Calculated properties

elementary step NH3(ads) + F(ads) → NH2(ads) + HF(ads) on CsCl-type RuSi(110) with Ru/Si termination
functional: harmonic transition-state theory on rev-vdW-DF2
remark: this method missed its lab check on barriers
lg(kf/s⁻¹) at 200 °C, site-normalised, unit coverages: -2.3
lg(kf/s⁻¹) at 300 °C, site-normalised, unit coverages: 0.3
lg(kf/s⁻¹) at 400 °C, site-normalised, unit coverages: 2.2
300 °C reverse rate constant per site at unit coverages, log10(k/s⁻¹): 10.4

the reaction Cu(hfac)* → Cu(CF3C(O)CC(CF3)O)* + H* on Al-terminated θ-CuAl2(001), hfac: hexafluoroacetylacetonate
functional: harmonic transition-state theory on optB88-vdW//rev-vdW-DF2
remark: the same calculation in rev-vdW-DF2 missed its lab check on barriers; the barrier may be too low, as DFT didn't follow the whole path
decadic logarithm of the forward rate coefficient in s⁻¹ at 200 °C: -8.0
decadic logarithm of the forward rate coefficient in s⁻¹ at 300 °C: -4.1
decadic logarithm of the forward rate coefficient in s⁻¹ at 400 °C: -1.5
300 °C reverse rate constant per site at unit coverages, log10(k/s⁻¹): 2.4

reaction Ru(cod)* → Ru(cyclo[CCH2CH2CHCHCH2CH2CH])* + H* on Ru(0001), cod: 1,5-cyclooctadiene
functional: harmonic transition-state theory on rev-vdW-DF2
remark: this method missed its lab check on barriers
decadic logarithm of the forward rate coefficient in s⁻¹ at 200 °C: 11.7
decadic logarithm of the forward rate coefficient in s⁻¹ at 300 °C: 11.9
decadic logarithm of the forward rate coefficient in s⁻¹ at 400 °C: 12.0
300 °C reverse rate constant per site at unit coverages, log10(k/s⁻¹): 7.0

the reaction Al(CH3)2F* → Al(CH3)2* + F* on Al-terminated Al3Ta(110)
functional: harmonic transition-state theory on rev-vdW-DF2
remark: this method missed its lab check on barriers
decadic logarithm of the forward rate coefficient in s⁻¹ at 200 °C: 6.8
decadic logarithm of the forward rate coefficient in s⁻¹ at 300 °C: 7.9
decadic logarithm of the forward rate coefficient in s⁻¹ at 400 °C: 8.8
300 °C reverse rate constant per site at unit coverages, log10(k/s⁻¹): 12.4
log10 of the reactive uptake coefficient per gas-surface collision at T = 300 °C: 0.0